Simulation summary

DFT (r2SCAN) predicts that Al6Ag6Mg in P6/mmm has a Bader partial charge averaged over Mg sites of 1.63 e, a Bader partial charge averaged over Ag sites of -1.05 e and a Bader partial charge averaged over Al sites of 0.78 e.
DFT (r2SCAN) predicts that RuBaSbO6 in P312 has a hydrostatic pressure coefficient of the energy gap of -4.4 meV/GPa, a computed hydrostatic deformation potential of the gap (dE_g/dlnV) of 0.40 eV, a computed dE_g^dir/d ln V of 0.16 eV, a relative change in magnetic moment per unit volumetric strain, (dM/M)/(dV/V) of 0.04 and an inverse volume compressibility of 90.9 GPa.
r²SCAN+rVV10 gives La2FeSi in R3m a largest sphere-integrated spin magnetic moment of 2.40 μB.
DFT (r2SCAN) gives In5ZnLa in P4/mmm a Zn–In nearest-neighbor distance of 2.86 Å, a nearest-neighbour spacing d(In–In) of 3.02 Å and a La–In nearest-neighbor distance of 3.34 Å.
DFT (r2SCAN) predicts that Sn4In2PdSr2 in I4/mmm has an absolute value of the nuclear quadrupole coupling constant of indium of 105 MHz, a highest nuclear quadrupole resonance frequency of indium of 17.5 MHz, an EFG V_zz (Sn) of -5.21 ×10²¹ V/m² and a Sn quadrupolar asymmetry parameter η_Q of 0.06.
DFT (r2SCAN) predicts that Ca4BiPO in I4mm has a hydrostatic pressure coefficient of the energy gap of -21.8 meV/GPa, a computed hydrostatic deformation potential of the gap (dE_g/dlnV) of 1.15 eV, a computed dE_g^dir/d ln V of 0.84 eV and an inverse volume compressibility of 52.6 GPa.
r²SCAN+U predicts that CeRbFr2Cl6 in Fm-3m has a DOS-weighted average of E − E_VBM over occupied Cl 3p states of -3.09 eV.
r²SCAN+U gives MoTi2Ba3O9 in C2/m a Bader partial charge averaged over Ba sites of 1.58 e, a Bader partial charge averaged over Ti sites of 2.36 e, a Bader partial charge averaged over Mo sites of 2.34 e and a Bader partial charge averaged over O sites of -1.31 e.
DFT (r2SCAN) predicts that CaGaAl in C2/m has an interband contribution to ε_2 at 3 eV of 19 and an interband contribution to ε_2 at 5 eV of 4.3.
r²SCAN+rVV10 predicts that C26H24Cd2N6O14 in P-1 has a mean N Bader volume of 10.6 Å^3, a mean H Bader volume of 5.6 Å^3, a mean Cd Bader volume of 15.2 Å^3, a mean C Bader volume of 8.7 Å^3 and a mean O Bader volume of 17.0 Å^3.
r²SCAN+rVV10 gives Rb2PaNpTe4 in P2/m a N(E_F) of 0.27 per eV per atom.
DFT (r2SCAN) gives GaIr2Mg2 in P4/mbm a computed E_g^SOC of 0.00 eV.
r²SCAN+rVV10 gives ThScCsSe5 in Cmcm an absolute value of the nuclear quadrupole coupling constant of scandium of 7.84 MHz, a highest nuclear quadrupole resonance frequency of scandium of 1.55 MHz, an EFG V_zz (Th) of -17.6 ×10²¹ V/m², a Th quadrupolar asymmetry parameter η_Q of 0.19, an absolute value of the nuclear quadrupole coupling constant of thorium of 1321 MHz and a highest nuclear quadrupole resonance frequency of thorium of 393 MHz.
DFT (r2SCAN) gives Tc2Dy5O12 in C2/m a Tc–O nearest-neighbor distance of 1.94 Å and a Dy–O nearest-neighbor distance of 2.21 Å.
DFT (r2SCAN) predicts that Al2CuPdIr2Ti2 in P-4m2 has a ΔH_f of -0.81 eV/atom.
DFT (r2SCAN) gives Y3PtIn5 in P-62m a ΔH_f of -0.79 eV/atom.